First-principles data

At the r2SCAN+U level, orthorhombic perovskite MgTiO3 in No. 62 shows a theoretical density of 4.05 g/cm3. Experimentally, MgTiO3 (R-3) has a density of 3.91 g/cm³ (single crystal, synthetic crystals, specific gravity).
At the PBEsol level, ZrTaCN in No. 123 shows an electrical resistivity due to phonon scattering at 300 K along the least resistive direction of 15.45 micro-ohm cm, a resistivity anisotropy ρ_max/ρ_min of 1.02, a ρ_ph(77 K) from Ziman's resistivity formula of 1.97 micro-ohm cm, a temperature coefficient of the phonon-limited resistivity at 300 K of 0.42 % per K, a Drude relaxation time at 300 K of 5.1 fs and a plasma frequency (PBEsol) of 7.84 eV.